First-principles data

CaPbV2O6 (Amm2) by r2SCAN meta-GGA → maximum atom-resolved spin moment 0.970 μ_B
Gd3Cu4Ga7 (C2/m) by PBE+U → maximum atom-resolved spin moment 6.960 μ_B
Sc5Ni4Si6 (Immm) by GGA-PBE → maximum atom-resolved spin moment 0.000 μ_B
SrMn2B2O7 (R32) by PBE+U → maximum atom-resolved spin moment 4.060 μ_B
Cr5P4I4 (P3m1) by HSE06 hybrid DFT → maximum atom-resolved spin moment 2.971 μ_B
BaMn2F8 (I422) by PBE+U → maximum atom-resolved spin moment 3.840 μ_B
Mn2TeSe2O8 (C2/c) by PBE+U → maximum atom-resolved spin moment 4.620 μ_B
CuPbVF7 (C2) by PBE+U → maximum atom-resolved spin moment 1.910 μ_B
Ba3SrCo2O6 (Cc) by r2SCAN meta-GGA → maximum atom-resolved spin moment 2.490 μ_B
HfTi2VO8 (Cmmm) by GGA-PBEsol → maximum atom-resolved spin moment 0.864 μ_B
CrNbF6 (I4/mmm) by r2SCAN meta-GGA → maximum atom-resolved spin moment 3.721 μ_B
Ba2FeTaO6 (barium iron tantalate) (P4/mmm) by rev-vdW-DF2+U (remark: not the ground state) → maximum atom-resolved spin moment 4.282 μ_B